## AuHf2Ta in P4/mmm, #123, (110) slab, 7.1 Å thick
r²SCAN results
electronic DOS in a window of about ±0.2 eV centered on the Fermi energy: 0.947 states/eV per atom

## AgAl4Cu2 in I4mm, #107, (100) slab, 5.5 Å thick
HSEsol results
remark: doubtful: the cells may differ in a second way, such as a distortion that only some of them made, so their differences needn't come from the stated change
electronic DOS in a window of about ±0.2 eV centered on the Fermi energy: 0.263 states/eV per atom

## NiRu4 in Immm, #71, (010) slab, 7.4 Å thick
r²SCAN+rVV10 results
electronic DOS in a window of about ±0.2 eV centered on the Fermi energy: 1.291 states/eV per atom

## MoPd3Pt3 in P63/m, #176, (0001) slab, 6.7 Å thick
GGA-PBEsol results
electronic DOS in a window of about ±0.2 eV centered on the Fermi energy: 0.825 states/eV per atom

## Ge2Sn in I41/amd, #141
mBEEF results
electronic DOS in a window of about ±0.2 eV centered on the Fermi energy: 0.035 states/eV per atom

## CaCu4Zn4, slab cut parallel to the (101) plane, thickness t ≈ 11 Å (ordered-cell indices)
HSE results
electronic DOS in a window of about ±0.2 eV centered on the Fermi energy: 0.331 states/eV per atom

## Mn2Ag2AlS6 in C2/m, (010) surface, 5.1 Å film
GGA-PBEsol results
electronic DOS in a window of about ±0.2 eV centered on the Fermi energy: 0.429 states/eV per atom
DOS spin polarization near EF: -16.48 %
largest on-site spin moment: 2.952 μB

## LaPd2GeSb in P4/nmm, (110) surface, 6.7 Å film
GGA-PBEsol results
electronic DOS in a window of about ±0.2 eV centered on the Fermi energy: 0.797 states/eV per atom

## RuScSi in P-62m, #189, (10-10) slab, 17.8 Å thick
HISS+SOC results
electronic DOS in a window of about ±0.2 eV centered on the Fermi energy: 0.200 states/eV per atom

## InPtZr in F-43m, #216, (110) slab, 4.5 Å thick
GGA-PBEsol results
electronic DOS in a window of about ±0.2 eV centered on the Fermi energy: 1.208 states/eV per atom

## MgSr2Zn, slab cut parallel to the (110) plane, ~8 Å thick, outermost Mg replaced by Ga
HSE results
remark: doubtful
electronic DOS in a window of about ±0.2 eV centered on the Fermi energy: 0.749 states/eV per atom

## MoNbTaW, slab cut parallel to the (110) plane, ~9 Å thick, outermost Mo replaced by Ru
r²SCAN results
electronic DOS in a window of about ±0.2 eV centered on the Fermi energy: 0.769 states/eV per atom